When monoclinic Zn2P2S7 (C2) (for T = 300 K) is calculated with r2SCAN, the median mean free path (MFP) of heat-conducting phonons is 94 nm, the median speed of heat-carrying phonons is 2.7 km/s and the median relaxation time of heat-carrying phonons is 31 ps.
We ran r2SCAN on cubic Ru2ZrSi (Fm-3m) (for T = 600 K) and found that its median mean free path (MFP) of heat-conducting phonons is 9.9 nm, its median speed of heat-carrying phonons is 2.8 km/s and its median relaxation time of heat-carrying phonons is 4.2 ps.
We ran r2SCAN on orthorhombic MgSeO4 (Cmcm) (for T = 300 K) and found that its median mean free path (MFP) of heat-conducting phonons is 23 nm, its median speed of heat-carrying phonons is 3.1 km/s and its median relaxation time of heat-carrying phonons is 7.7 ps.
We ran r2SCAN on orthorhombic La2HfO5 (Pnma) (for T = 300 K) and found that its median mean free path (MFP) of heat-conducting phonons is 59 nm, its median speed of heat-carrying phonons is 2.5 km/s and its median relaxation time of heat-carrying phonons is 22 ps.
We ran r2SCAN on orthorhombic Rb2Pd3S4 (Fddd) (for T = 300 K) and found that its median mean free path (MFP) of heat-conducting phonons is 7.7 nm, its median speed of heat-carrying phonons is 1.7 km/s and its median relaxation time of heat-carrying phonons is 5.0 ps.
We ran r2SCAN+rVV10 on trigonal MgZrCl6 (P-31c) (for T = 300 K) and found that its median mean free path (MFP) of heat-conducting phonons is 17 nm, its median speed of heat-carrying phonons is 2.1 km/s and its median relaxation time of heat-carrying phonons is 7.0 ps.
When antifluorite Mg2Si (for T = 300 K) is calculated with r2SCAN, the median mean free path (MFP) of heat-conducting phonons is 27 nm, the median speed of heat-carrying phonons is 4.3 km/s and the median relaxation time of heat-carrying phonons is 5.4 ps.
When Ca2(O2)F2 (C2/m) (at 300 K) is calculated with r2SCAN, the median mean free path (MFP) of heat-conducting phonons is 13 nm, the median speed of heat-carrying phonons is 3.6 km/s and the median relaxation time of heat-carrying phonons is 3.3 ps.